Relaxed structures from a DFT study of these cases:
- dicarbonyl(cyclopentadienyl)cobalt adsorbed on a full inhibitor layer of acetylacetone (enol) (bound by Hacac → C5H7O2* + ½ H2; 2.7 per nm²) on bare Co(0001)
- the reaction CoCp(CO)2 → Co(C5H5)(CO)* + CO* (CoCp(CO)2 = dicarbonyl(cyclopentadienyl)cobalt) at a full inhibitor layer of acetylacetone (enol) (bound by Hacac → C5H7O2* + ½ H2; 2.7 per nm²) on bare Co(0001)
- the reaction CoCp(CO)2 → Co(CO)2* + C5H5* (CoCp(CO)2 = dicarbonyl(cyclopentadienyl)cobalt) at a full inhibitor layer of acetylacetone (enol) (bound by Hacac → C5H7O2* + ½ H2; 2.7 per nm²) on bare Co(0001)
- the reaction [C5H7O2]* + CoCp(CO)2 → [C5H7O2]Co(C5H5)(CO)* + CO (CoCp(CO)2 = dicarbonyl(cyclopentadienyl)cobalt) at a full inhibitor layer of acetylacetone (enol) (bound by Hacac → C5H7O2* + ½ H2; 2.7 per nm²) on bare Co(0001)
- dicarbonyl(cyclopentadienyl)cobalt adsorbed on a full inhibitor layer of acetylacetone (enol) (bound by Hacac → C5H7O2* + ½ H2; 2.7 per nm²), less one molecule per cell, on bare Co(0001)
- the reaction CoCp(CO)2 → Co(C5H5)(CO)* + CO* (CoCp(CO)2 = dicarbonyl(cyclopentadienyl)cobalt) at a full inhibitor layer of acetylacetone (enol) (bound by Hacac → C5H7O2* + ½ H2; 2.7 per nm²), less one molecule per cell, on bare Co(0001)
- the reaction CoCp(CO)2 → Co(CO)2* + C5H5* (CoCp(CO)2 = dicarbonyl(cyclopentadienyl)cobalt) at a full inhibitor layer of acetylacetone (enol) (bound by Hacac → C5H7O2* + ½ H2; 2.7 per nm²), less one molecule per cell, on bare Co(0001)
- the reaction [C5H7O2]* + CoCp(CO)2 → [C5H7O2]Co(C5H5)(CO)* + CO (CoCp(CO)2 = dicarbonyl(cyclopentadienyl)cobalt) at a full inhibitor layer of acetylacetone (enol) (bound by Hacac → C5H7O2* + ½ H2; 2.7 per nm²), less one molecule per cell, on bare Co(0001)

They can include metastable forms and reference structures, such as a clean host or a free molecule. Learned potentials proposed many of the starting structures, and made any amorphous part.

A slab (C27Co113H33O10, net moment 200.4 μB), relaxed in r2SCAN+rVV10 with the first 56 atoms held:
183
Lattice="13.0347 0 0 -6.5174 11.2884 0 0 0 27.5" pbc="T T F"
Co 3.724 0.537 6
Co 10.242 0.537 6
Co -0.466 1.344 6
Co 6.052 1.344 6
Co 1.862 2.15 6
Co 8.38 2.15 6
Co 4.19 2.957 6
Co 10.707 2.957 6
Co 0 3.763 6
Co 6.517 3.763 6
Co 2.328 4.569 6
Co 8.845 4.569 6
Co -1.862 5.375 6
Co 4.655 5.375 6
Co 0.465 6.182 6
Co 6.983 6.182 6
Co -3.724 6.988 6
Co 2.793 6.988 6
Co -1.397 7.794 6
Co 5.121 7.794 6
Co 0.931 8.601 6
Co 7.448 8.601 6
Co -3.259 9.407 6
Co 3.259 9.407 6
Co -0.931 10.213 6
Co 5.586 10.213 6
Co -5.121 11.02 6
Co 1.397 11.02 6
Co 5.121 0.269 8.001
Co 11.638 0.269 8.001
Co 0.931 1.075 8.001
Co 7.448 1.075 8.001
Co 3.259 1.881 8.001
Co 9.776 1.881 8.001
Co -0.931 2.688 8.001
Co 5.586 2.688 8.001
Co 1.397 3.494 8.001
Co 7.914 3.494 8.001
Co 3.724 4.3 8.001
Co 10.242 4.3 8.001
Co -0.465 5.107 8.001
Co 6.052 5.107 8.001
Co 1.862 5.913 8.001
Co 8.38 5.913 8.001
Co -2.328 6.719 8.001
Co 4.19 6.719 8.001
Co 0 7.526 8.001
Co 6.517 7.526 8.001
Co -4.19 8.332 8.001
Co 2.328 8.332 8.001
Co -1.862 9.138 8.001
Co 4.655 9.138 8.001
Co 0.466 9.945 8.001
Co 6.983 9.945 8.001
Co -3.724 10.751 8.001
Co 2.793 10.751 8.001
Co -0.463 1.342 10.013
Co 1.9 2.142 10.043
Co 0.008 3.776 10.011
Co 2.345 4.579 10.041
Co -1.847 5.365 10.041
Co 4.649 5.376 10.041
Co -3.723 6.984 10.012
Co -1.363 7.788 10.038
Co -3.253 9.422 10.011
Co -0.916 10.225 10.037
Co -5.105 11.012 10.039
Co 1.39 11.027 10.038
Co 3.758 0.548 10.12
Co 10.25 0.565 10.055
Co 6.058 1.359 10.072
Co 8.388 2.166 10.099
Co 4.204 2.944 10.104
Co 10.689 2.961 10.067
Co 6.534 3.742 10.086
Co 8.861 4.561 10.115
Co 0.499 6.192 10.116
Co 6.99 6.207 10.056
Co 2.801 6.999 10.066
Co 5.13 7.807 10.094
Co 0.943 8.59 10.094
Co 7.431 8.603 10.055
Co 3.272 9.387 10.074
Co 5.602 10.206 10.106
Co 0.889 1.086 11.9
Co -0.904 2.698 11.919
Co 1.372 3.498 11.896
Co 6.05 5.102 11.908
Co -2.372 6.732 11.896
Co -4.164 8.344 11.912
Co -1.89 9.145 11.891
Co 2.79 10.748 11.9
Co 11.609 0.3 12.007
Co 7.49 1.043 12.008
Co 3.738 4.299 12.005
Co -0.467 5.099 12.008
Co 8.35 5.945 12.008
Co 4.226 6.68 12.005
Co 0.478 9.952 11.993
Co -3.727 10.745 12.013
Co 5.22 0.211 12.067
Co 9.837 1.897 12.087
Co 5.615 2.655 12.103
Co 10.34 4.344 12.072
Co 1.961 5.856 12.066
Co -0.13 7.506 12.14
Co 6.578 7.545 12.081
Co 2.348 8.298 12.081
Co 4.593 9.186 12.142
Co 7.077 9.985 12.055
Co 3.135 1.857 12.156
Co 7.867 3.545 12.169
O 8.415 2.151 13.621
O 3.951 3.024 13.592
O 5.085 7.784 13.587
O 0.675 8.691 13.56
O 3.254 0.403 13.689
O 8.382 4.885 13.68
O -0.012 6.065 13.665
O 5.124 10.497 13.656
C 4.55 0.135 13.971
C 5.498 1.232 14.002
C 9.686 4.807 14.016
C 1.281 5.813 13.963
C 2.221 6.913 14.004
C 7.04 9.089 14.038
C 6.433 10.388 13.971
C 9.652 2.257 14.124
C 5.138 2.627 14.088
C 10.324 3.532 14.085
C 6.327 7.839 14.094
C 1.864 8.307 14.062
H 6.442 1 14.485
H 0.193 1.176 14.46
H 0.972 3.765 14.542
H 3.166 6.685 14.487
H -3.135 6.896 14.463
H -5.014 9.067 14.505
H -2.281 9.372 14.526
H -1.731 3.539 14.555
H 6.555 5.839 14.818
H 1.529 0.118 14.947
C 0.449 0.185 14.853
H 10.006 0.265 14.857
C 1.503 4.657 14.894
C -2.833 5.927 14.873
H 2.133 10.22 14.907
C -1.745 10.255 14.889
H 2.561 4.418 14.982
H -1.749 5.9 14.959
H -0.69 10.004 14.973
H 5.302 4.476 15.092
H 3.523 9.137 15.148
C 2.436 9.195 15.113
C 10.048 1.293 15.194
C 5.701 3.468 15.185
H 6.79 3.5 15.156
C 6.668 6.859 15.162
H 11.062 1.493 15.535
H 7.696 6.987 15.493
H -0.007 0.091 15.846
H 2.673 2.027 15.776
H 1.1 4.923 15.878
H -3.268 5.821 15.875
H -2.131 10.51 15.884
H 9.367 1.426 16.045
H 6 7.032 16.017
H 2.033 8.908 16.093
H 5.387 3.061 16.155
C 2.663 1.963 16.855
H -4.037 11.072 17.246
O -1.011 3.957 17.299
H 2.729 4.107 17.496
C 2.573 0.789 17.625
C -0.208 3.19 17.606
C 2.691 3.066 17.774
Co 0.948 2.013 18.068
C -0.291 0.911 18.502
O 11.908 0.168 18.774
C 2.574 1.159 19.02
C 2.68 2.564 19.11
H 2.495 0.472 19.848
H 2.705 3.151 20.013

A slab (C27Co113H33O10, net moment 200.4 μB), relaxed in r2SCAN+rVV10 with the first 56 atoms held:
183
Lattice="13.0347 0 0 -6.5174 11.2884 0 0 0 27.5" pbc="T T F"
Co 3.724 0.537 6
Co 10.242 0.537 6
Co -0.466 1.344 6
Co 6.052 1.344 6
Co 1.862 2.15 6
Co 8.38 2.15 6
Co 4.19 2.957 6
Co 10.707 2.957 6
Co 0 3.763 6
Co 6.517 3.763 6
Co 2.328 4.569 6
Co 8.845 4.569 6
Co -1.862 5.375 6
Co 4.655 5.375 6
Co 0.465 6.182 6
Co 6.983 6.182 6
Co -3.724 6.988 6
Co 2.793 6.988 6
Co -1.397 7.794 6
Co 5.121 7.794 6
Co 0.931 8.601 6
Co 7.448 8.601 6
Co -3.259 9.407 6
Co 3.259 9.407 6
Co -0.931 10.213 6
Co 5.586 10.213 6
Co -5.121 11.02 6
Co 1.397 11.02 6
Co 5.121 0.269 8.001
Co 11.638 0.269 8.001
Co 0.931 1.075 8.001
Co 7.448 1.075 8.001
Co 3.259 1.881 8.001
Co 9.776 1.881 8.001
Co -0.931 2.688 8.001
Co 5.586 2.688 8.001
Co 1.397 3.494 8.001
Co 7.914 3.494 8.001
Co 3.724 4.3 8.001
Co 10.242 4.3 8.001
Co -0.465 5.107 8.001
Co 6.052 5.107 8.001
Co 1.862 5.913 8.001
Co 8.38 5.913 8.001
Co -2.328 6.719 8.001
Co 4.19 6.719 8.001
Co 0 7.526 8.001
Co 6.517 7.526 8.001
Co -4.19 8.332 8.001
Co 2.328 8.332 8.001
Co -1.862 9.138 8.001
Co 4.655 9.138 8.001
Co 0.466 9.945 8.001
Co 6.983 9.945 8.001
Co -3.724 10.751 8.001
Co 2.793 10.751 8.001
Co -0.463 1.342 10.012
Co 1.9 2.143 10.043
Co 0.008 3.776 10.011
Co 2.345 4.58 10.041
Co -1.847 5.365 10.04
Co 4.649 5.376 10.041
Co -3.722 6.984 10.011
Co -1.363 7.787 10.038
Co -3.253 9.422 10.011
Co -0.915 10.226 10.038
Co -5.104 11.012 10.038
Co 1.391 11.026 10.04
Co 3.759 0.549 10.12
Co 10.25 0.565 10.055
Co 6.058 1.358 10.072
Co 8.389 2.165 10.1
Co 4.204 2.944 10.103
Co 10.689 2.96 10.066
Co 6.534 3.742 10.084
Co 8.861 4.561 10.115
Co 0.499 6.192 10.115
Co 6.991 6.207 10.056
Co 2.801 7 10.067
Co 5.131 7.807 10.094
Co 0.943 8.59 10.095
Co 7.431 8.603 10.057
Co 3.273 9.387 10.075
Co 5.602 10.206 10.106
Co 0.889 1.085 11.899
Co -0.904 2.697 11.917
Co 1.373 3.498 11.896
Co 6.051 5.102 11.906
Co -2.371 6.732 11.896
Co -4.164 8.344 11.913
Co -1.89 9.145 11.891
Co 2.79 10.748 11.901
Co 11.608 0.298 12.005
Co 7.489 1.043 12.01
Co 3.738 4.3 12.005
Co -0.467 5.096 12.007
Co 8.351 5.946 12.008
Co 4.229 6.681 12.005
Co 0.478 9.951 11.995
Co -3.727 10.744 12.013
Co 5.219 0.211 12.068
Co 9.838 1.899 12.09
Co 5.615 2.655 12.098
Co 10.34 4.344 12.072
Co 1.959 5.858 12.066
Co -0.13 7.505 12.139
Co 6.579 7.545 12.083
Co 2.35 8.299 12.085
Co 4.599 9.186 12.144
Co 7.078 9.986 12.055
Co 3.134 1.857 12.154
Co 7.866 3.546 12.167
O 8.408 2.157 13.618
O 3.947 3.026 13.588
O 5.099 7.786 13.595
O 0.671 8.689 13.563
O 3.257 0.402 13.687
O 8.386 4.887 13.678
O -0.004 6.061 13.662
O 5.111 10.503 13.659
C 4.552 0.139 13.974
C 5.496 1.237 14.009
C 9.69 4.805 14.011
C 1.288 5.813 13.965
C 2.225 6.917 14.004
C 7.039 9.113 14.044
C 6.421 10.406 13.97
C 9.644 2.256 14.126
C 5.139 2.633 14.08
C 10.323 3.527 14.082
C 6.339 7.856 14.102
C 1.862 8.31 14.064
H 6.443 1.007 14.488
H 0.159 1.198 14.452
H 0.982 3.767 14.548
H 3.171 6.693 14.485
H -3.123 6.893 14.462
H -5.014 9.102 14.511
H -2.275 9.373 14.521
H -1.733 3.529 14.554
C 0.433 0.212 14.844
H 6.644 5.861 14.829
H 1.515 0.159 14.926
H 9.999 0.264 14.857
C 1.512 4.66 14.898
C -2.826 5.922 14.872
H 2.117 10.221 14.917
C -1.74 10.256 14.888
H 2.57 4.421 14.985
H 5.351 4.511 15.017
H -1.743 5.891 14.961
H -0.685 10.006 14.97
H 3.518 9.148 15.148
C 2.43 9.198 15.118
C 10.028 1.292 15.199
C 5.708 3.493 15.159
H 6.797 3.482 15.155
C 6.694 6.885 15.176
H 7.705 7.063 15.538
H 11.036 1.497 15.556
H -0.01 0.114 15.843
H 2.676 2.038 15.77
H 1.11 4.927 15.882
H -3.266 5.817 15.872
H -2.126 10.505 15.885
H 9.334 1.417 16.039
H 5.995 7.023 16.011
H 5.354 3.134 16.135
H 2.034 8.904 16.098
C 2.672 1.963 16.849
H -4.025 11.068 17.218
O -1.002 3.932 17.277
H 2.741 4.102 17.509
C 2.586 0.782 17.607
C -0.197 3.171 17.592
C 2.703 3.058 17.779
Co 0.962 2.002 18.07
C -0.275 0.909 18.532
O 11.927 0.17 18.823
C 2.59 1.14 19.005
C 2.698 2.545 19.109
H 2.515 0.445 19.827
H 2.727 3.123 20.018

A slab (C27Co113H33O10, net moment 200.1 μB), relaxed in r2SCAN+rVV10 with the first 56 atoms held:
183
Lattice="13.0347 0 0 -6.5174 11.2884 0 0 0 27.5" pbc="T T F"
Co 3.724 0.537 6
Co 10.242 0.537 6
Co -0.466 1.344 6
Co 6.052 1.344 6
Co 1.862 2.15 6
Co 8.38 2.15 6
Co 4.19 2.957 6
Co 10.707 2.957 6
Co 0 3.763 6
Co 6.517 3.763 6
Co 2.328 4.569 6
Co 8.845 4.569 6
Co -1.862 5.375 6
Co 4.655 5.375 6
Co 0.465 6.182 6
Co 6.983 6.182 6
Co -3.724 6.988 6
Co 2.793 6.988 6
Co -1.397 7.794 6
Co 5.121 7.794 6
Co 0.931 8.601 6
Co 7.448 8.601 6
Co -3.259 9.407 6
Co 3.259 9.407 6
Co -0.931 10.213 6
Co 5.586 10.213 6
Co -5.121 11.02 6
Co 1.397 11.02 6
Co 5.121 0.269 8.001
Co 11.638 0.269 8.001
Co 0.931 1.075 8.001
Co 7.448 1.075 8.001
Co 3.259 1.881 8.001
Co 9.776 1.881 8.001
Co -0.931 2.688 8.001
Co 5.586 2.688 8.001
Co 1.397 3.494 8.001
Co 7.914 3.494 8.001
Co 3.724 4.3 8.001
Co 10.242 4.3 8.001
Co -0.465 5.107 8.001
Co 6.052 5.107 8.001
Co 1.862 5.913 8.001
Co 8.38 5.913 8.001
Co -2.328 6.719 8.001
Co 4.19 6.719 8.001
Co 0 7.526 8.001
Co 6.517 7.526 8.001
Co -4.19 8.332 8.001
Co 2.328 8.332 8.001
Co -1.862 9.138 8.001
Co 4.655 9.138 8.001
Co 0.466 9.945 8.001
Co 6.983 9.945 8.001
Co -3.724 10.751 8.001
Co 2.793 10.751 8.001
Co 3.743 0.523 10.026
Co 10.264 0.568 10.026
Co -0.437 1.337 10.036
Co 4.215 2.975 10.046
Co 0.03 3.779 10.045
Co 4.655 5.367 10.021
Co 0.924 8.608 10.04
Co 3.261 9.387 10.031
Co 1.383 11.039 10.011
Co 6.042 1.365 10.092
Co 1.89 2.153 10.067
Co 8.398 2.165 10.1
Co 10.707 2.981 10.052
Co 6.55 3.75 10.053
Co 2.345 4.563 10.068
Co 8.857 4.571 10.106
Co -1.866 5.383 10.062
Co 0.49 6.189 10.1
Co 6.994 6.223 10.056
Co -3.733 7.005 10.06
Co 2.78 6.981 10.05
Co -1.381 7.818 10.066
Co 5.148 7.802 10.068
Co 7.461 8.626 10.115
Co -3.259 9.409 10.091
Co -0.953 10.227 10.078
Co 5.611 10.2 10.11
Co -5.127 11.019 10.058
Co -0.926 2.686 11.916
Co 6.06 5.115 11.877
Co 4.183 6.669 11.919
Co -2.35 6.772 11.942
Co 0.489 9.966 11.936
Co 2.785 10.766 11.852
Co 11.624 0.26 11.985
Co 7.446 1.05 11.997
Co 0.919 1.089 12.012
Co 3.345 1.851 11.953
Co 1.392 3.475 12.009
Co 3.757 4.279 12.016
Co -0.488 5.105 12.004
Co 8.359 5.945 12.001
Co 2.333 8.293 11.991
Co -3.735 10.788 11.998
Co 5.174 0.259 12.065
Co 9.843 1.846 12.055
Co 5.585 2.734 12.067
Co 7.861 3.53 12.129
Co 10.311 4.338 12.115
Co 1.915 5.838 12.089
Co -0.05 7.511 12.059
Co 6.566 7.555 12.106
Co -4.143 8.358 12.077
Co -1.913 9.163 12.069
Co 4.536 9.166 12.058
Co 7.061 9.992 12.159
O 0.918 8.673 13.45
C 2.424 1.659 13.526
O 4.825 7.7 13.475
O 8.178 2.08 13.57
O -0.126 6.158 13.641
O 4.822 10.463 13.605
O 8.702 4.697 13.67
O 1.347 2.231 13.835
C 10.385 2.973 13.808
H -2.011 6.859 13.76
C -2.509 7.847 13.888
O 5.694 0.356 13.985
C 9.424 1.885 14.014
O 3.898 4.439 14.026
C 1.999 8.155 14.041
C 6.081 10.297 14.039
C 5.596 2.794 14.139
C 9.915 4.336 14.102
C 1.078 5.799 14.098
C 2.149 6.731 14.085
C 6.017 7.738 14.083
C 6.686 9.001 14.088
Co 3.743 0.679 14.225
H 11.338 2.768 14.3
H -0.677 9.074 14.408
H 6.572 3.216 14.453
H 8.555 7.009 14.465
H 3.048 6.391 14.576
C -1.705 8.838 14.59
H 7.615 9.016 14.624
C 4.621 3.731 14.737
H 6.36 5.704 14.724
C -3.729 7.752 14.663
H 2.947 9.949 14.686
C 5.521 1.418 14.765
H -0.282 0.988 14.88
H 0.332 3.958 14.905
C 6.223 6.701 15.149
C 2.651 8.989 15.086
C 6.507 11.249 15.113
C 9.545 1.049 15.242
C 1.047 4.737 15.154
H 8.731 0.331 15.279
H 10.501 0.537 15.299
H 2.018 4.281 15.307
H -5.454 11.197 15.261
C -2.594 4.925 15.374
H -1.508 4.905 15.387
H -2.936 5.939 15.548
H 3.536 8.498 15.487
C -3.662 8.613 15.74
C -2.423 9.297 15.682
C 3.129 0.724 15.806
H 5.324 6.686 15.774
H 7.074 6.926 15.787
H 1.93 9.141 15.899
H 9.455 1.709 16.114
H 0.734 5.22 16.089
H 6.02 10.952 16.051
C 6.056 1.2 16.164
H 7.034 1.685 16.243
C 4.505 3.934 16.223
H 10.083 4.297 16.201
H 6.184 0.132 16.341
H 3.994 4.873 16.431
H -2.047 9.972 16.435
H -4.415 8.749 16.507
H 3.913 3.125 16.657
H 5.483 3.923 16.704
O 2.735 0.863 16.889
H 5.421 1.608 16.946

A slab (C27Co113H33O10, net moment 201.6 μB), relaxed in r2SCAN+rVV10 with the first 56 atoms held:
183
Lattice="13.0347 0 0 -6.5174 11.2884 0 0 0 27.5" pbc="T T F"
Co 3.724 0.537 6
Co 10.242 0.537 6
Co -0.466 1.344 6
Co 6.052 1.344 6
Co 1.862 2.15 6
Co 8.38 2.15 6
Co 4.19 2.957 6
Co 10.707 2.957 6
Co 0 3.763 6
Co 6.517 3.763 6
Co 2.328 4.569 6
Co 8.845 4.569 6
Co -1.862 5.375 6
Co 4.655 5.375 6
Co 0.465 6.182 6
Co 6.983 6.182 6
Co -3.724 6.988 6
Co 2.793 6.988 6
Co -1.397 7.794 6
Co 5.121 7.794 6
Co 0.931 8.601 6
Co 7.448 8.601 6
Co -3.259 9.407 6
Co 3.259 9.407 6
Co -0.931 10.213 6
Co 5.586 10.213 6
Co -5.121 11.02 6
Co 1.397 11.02 6
Co 5.121 0.269 8.001
Co 11.638 0.269 8.001
Co 0.931 1.075 8.001
Co 7.448 1.075 8.001
Co 3.259 1.881 8.001
Co 9.776 1.881 8.001
Co -0.931 2.688 8.001
Co 5.586 2.688 8.001
Co 1.397 3.494 8.001
Co 7.914 3.494 8.001
Co 3.724 4.3 8.001
Co 10.242 4.3 8.001
Co -0.465 5.107 8.001
Co 6.052 5.107 8.001
Co 1.862 5.913 8.001
Co 8.38 5.913 8.001
Co -2.328 6.719 8.001
Co 4.19 6.719 8.001
Co 0 7.526 8.001
Co 6.517 7.526 8.001
Co -4.19 8.332 8.001
Co 2.328 8.332 8.001
Co -1.862 9.138 8.001
Co 4.655 9.138 8.001
Co 0.466 9.945 8.001
Co 6.983 9.945 8.001
Co -3.724 10.751 8.001
Co 2.793 10.751 8.001
Co 3.734 0.529 10.013
Co 10.253 0.566 10.043
Co -0.461 1.345 10.027
Co 1.862 2.168 10.014
Co 6.989 6.19 10.025
Co -1.382 7.807 10.05
Co 0.956 8.616 10.037
Co -0.941 10.205 10.048
Co -5.104 11.015 10.047
Co 1.397 11.042 10.027
Co 6.053 1.35 10.083
Co 8.4 2.146 10.13
Co 4.205 2.985 10.07
Co 10.693 2.978 10.054
Co 6.537 3.736 10.056
Co 0.014 3.795 10.064
Co 2.354 4.572 10.07
Co 8.857 4.554 10.105
Co -1.857 5.363 10.1
Co 4.633 5.378 10.053
Co 0.461 6.164 10.07
Co -3.732 6.998 10.061
Co 2.798 7.006 10.078
Co 5.13 7.821 10.078
Co 7.479 8.612 10.062
Co -3.234 9.397 10.109
Co 3.289 9.407 10.072
Co 5.59 10.212 10.086
Co 0.939 1.076 11.925
Co 3.237 1.847 11.914
Co -0.915 2.69 11.904
Co 6.036 5.093 11.881
Co -2.312 6.73 11.94
Co 0.046 7.526 11.921
Co 0.459 9.979 11.921
Co 2.79 10.748 11.913
Co 5.099 0.247 12.003
Co 11.662 0.309 11.996
Co 1.404 3.503 11.96
Co 1.886 5.936 11.985
Co 8.349 5.928 11.977
Co 4.241 6.716 11.983
Co 6.58 7.526 11.959
Co 2.298 8.374 12.046
Co 7.047 9.948 11.978
Co -3.709 10.758 11.999
Co 7.399 1.029 12.057
Co 9.855 1.851 12.091
Co 5.519 2.652 12.059
Co 7.804 3.477 12.107
Co 3.744 4.338 12.129
Co -0.442 5.095 12.139
Co -4.154 8.361 12.101
Co -1.798 9.137 12.103
Co 10.286 4.304 12.157
Co 4.635 9.158 12.18
C 2.457 2.144 13.55
O 7.939 2.065 13.645
O 8.5 4.695 13.575
O 1.642 7.225 13.582
O 5.109 7.719 13.598
O 5.514 10.396 13.56
H -2.284 6.705 13.723
C -2.537 7.798 13.749
H 6.005 3.44 13.904
C 9.222 1.837 13.991
C 10.13 2.976 14.009
Co 4.094 1.495 14.069
O 1.496 2.637 14.106
C 9.671 4.347 14.142
O 3.727 4.575 14.145
O -0.104 4.974 14.121
C -3.802 8.23 14.324
H -0.468 8.438 14.312
C -1.521 8.678 14.288
H 8.344 7.615 14.376
H 11.077 2.797 14.514
H 2.477 11.069 14.491
C 5.385 2.967 14.7
H 6.404 5.802 14.757
C 5.677 7.789 14.766
C 5.992 10.241 14.755
C 9.412 0.688 14.932
C 1.666 7.261 14.885
H 3.149 8.795 14.946
H 1.039 0.331 14.97
C 4.265 3.803 15.003
H 10.459 0.52 15.166
H -0.539 1.046 15.163
C -3.521 9.308 15.191
C -2.151 9.571 15.178
C 0.384 5.144 15.272
H -1.983 5.526 15.338
C 0.048 0.159 15.402
C 10.037 5.144 15.363
C 6.042 8.991 15.364
H 1.525 9.31 15.375
H 9.357 5.987 15.461
C 5.93 6.5 15.456
C 2.249 8.494 15.487
C 3.493 0.954 15.635
H 7.642 4.053 15.68
H 4.975 6.06 15.741
C 1.151 6.26 15.68
C 6.257 2.416 15.793
H -4.252 9.826 15.79
H -1.623 10.309 15.765
H 8.859 0.885 15.858
H 0.437 3.137 15.974
O 6.186 1.266 16.189
H 9.934 4.512 16.25
H 2.642 3.529 16.349
C 0.077 4.104 16.325
H 6.558 6.626 16.337
C 7.217 3.388 16.427
C 3.682 3.849 16.391
H 6.481 8.938 16.351
H 0.16 0.044 16.479
H -0.998 4.015 16.477
H 2.463 8.373 16.548
O 3.027 0.763 16.673
H 3.676 4.882 16.747
H 1.333 6.355 16.743
H 7.995 2.861 16.98
H 4.217 3.218 17.098
H 6.653 4.012 17.129
H 0.545 4.338 17.28

A slab (C20Co112H28O8, net moment 201.6 μB), relaxed in r2SCAN+rVV10 with the first 56 atoms held:
168
Lattice="13.0347 0 0 -6.5174 11.2884 0 0 0 25" pbc="T T F"
Co 3.724 0.537 6
Co 10.242 0.537 6
Co -0.466 1.344 6
Co 6.052 1.344 6
Co 1.862 2.15 6
Co 8.38 2.15 6
Co 4.19 2.957 6
Co 10.707 2.957 6
Co 0 3.763 6
Co 6.517 3.763 6
Co 2.328 4.569 6
Co 8.845 4.569 6
Co -1.862 5.375 6
Co 4.655 5.375 6
Co 0.465 6.182 6
Co 6.983 6.182 6
Co -3.724 6.988 6
Co 2.793 6.988 6
Co -1.397 7.794 6
Co 5.121 7.794 6
Co 0.931 8.601 6
Co 7.448 8.601 6
Co -3.259 9.407 6
Co 3.259 9.407 6
Co -0.931 10.213 6
Co 5.586 10.213 6
Co -5.121 11.02 6
Co 1.397 11.02 6
Co 5.121 0.269 8.001
Co 11.638 0.269 8.001
Co 0.931 1.075 8.001
Co 7.448 1.075 8.001
Co 3.259 1.881 8.001
Co 9.776 1.881 8.001
Co -0.931 2.688 8.001
Co 5.586 2.688 8.001
Co 1.397 3.494 8.001
Co 7.914 3.494 8.001
Co 3.724 4.3 8.001
Co 10.242 4.3 8.001
Co -0.465 5.107 8.001
Co 6.052 5.107 8.001
Co 1.862 5.913 8.001
Co 8.38 5.913 8.001
Co -2.328 6.719 8.001
Co 4.19 6.719 8.001
Co 0 7.526 8.001
Co 6.517 7.526 8.001
Co -4.19 8.332 8.001
Co 2.328 8.332 8.001
Co -1.862 9.138 8.001
Co 4.655 9.138 8.001
Co 0.466 9.945 8.001
Co 6.983 9.945 8.001
Co -3.724 10.751 8.001
Co 2.793 10.751 8.001
Co 3.731 0.558 10.038
Co -0.457 1.34 10.031
Co 6.069 1.35 10.048
Co 0.024 3.768 10.032
Co 6.544 3.761 10.049
Co -1.869 5.372 10.038
Co 0.507 6.19 10.044
Co 7.01 6.192 10.046
Co -3.724 6.986 10.049
Co -1.386 7.797 10.031
Co 0.958 8.611 10.039
Co -3.24 9.409 10.03
Co -0.922 10.209 10.03
Co -5.111 11.017 10.032
Co 1.402 11.038 10.035
Co 10.253 0.574 10.065
Co 1.886 2.176 10.06
Co 8.395 2.168 10.132
Co 4.187 2.979 10.093
Co 10.697 2.971 10.054
Co 2.345 4.579 10.147
Co 8.863 4.566 10.141
Co 4.636 5.383 10.086
Co 2.804 6.998 10.131
Co 5.122 7.802 10.11
Co 7.449 8.614 10.053
Co 3.293 9.403 10.084
Co 5.584 10.215 10.105
Co 5.131 0.221 11.922
Co 0.967 1.089 11.923
Co -0.886 2.693 11.928
Co -0.475 5.133 11.91
Co 6.049 5.116 11.907
Co -2.309 6.737 11.945
Co -0.034 7.546 11.93
Co -4.16 8.344 11.95
Co 0.468 9.945 11.944
Co -3.713 10.735 11.941
Co 2.79 10.762 11.926
Co 11.673 0.333 12.021
Co 7.421 1.034 12.032
Co 3.244 1.791 12.044
Co 5.576 2.665 11.963
Co 6.588 7.533 11.983
Co -1.861 9.143 11.974
Co 7.058 9.96 11.999
Co 9.839 1.882 12.112
Co 1.351 3.459 12.053
Co 10.35 4.306 12.112
Co 1.797 5.942 12.122
Co 8.382 5.966 12.063
Co 4.235 6.68 12.111
Co 2.29 8.415 12.053
Co 7.815 3.545 12.151
Co 3.777 4.314 12.19
Co 4.652 9.187 12.183
O 4.217 2.685 13.55
O 8.073 2.116 13.577
O 2.089 4.528 13.607
O 2.439 7.193 13.614
O 5.185 7.758 13.591
O 5.558 10.417 13.595
O 8.517 4.807 13.682
C 9.792 4.504 14.028
C 9.313 1.964 14.07
C 10.19 3.109 14.073
H 11.153 2.933 14.545
H 0.902 0.624 14.587
H -2.711 6.507 14.58
H 2.501 11.214 14.601
H 4.971 0.106 14.671
H 3.31 0.677 14.75
C 4.777 2.22 14.678
C 6.163 10.225 14.728
H 5.987 3.903 14.844
C 5.738 7.789 14.771
C 1.948 4.665 14.891
C -2.563 5.485 14.941
H 6.718 5.936 14.949
C 2.308 7.114 14.893
C 9.488 0.82 15.017
H -1.491 5.29 15.004
C 4.32 0.872 15.116
H 10.539 0.616 15.205
H 0.571 3.111 15.218
C 0.286 0.129 15.348
C 5.718 2.966 15.314
H 1.454 8.997 15.311
C 6.207 8.971 15.336
H 2.243 2.633 15.428
H 5.004 5.883 15.366
H 3.207 8.981 15.351
C 2.098 5.889 15.536
C 5.912 6.484 15.455
C 1.534 3.44 15.626
C 2.321 8.406 15.632
H -0.471 0.855 15.658
H -2.995 5.411 15.948
H 8.986 1.051 15.965
H 8.04 4.025 16.074
H 4.403 0.762 16.196
H -5.616 11.154 16.207
H 6.693 8.901 16.299
C 6.52 2.533 16.44
H 6.179 6.607 16.503
H 1.971 5.905 16.609
H 1.447 3.605 16.697
H 2.289 8.272 16.711
C 7.539 3.549 16.919
O 6.442 1.437 16.991
H 7.028 4.34 17.476
H 8.261 3.07 17.578
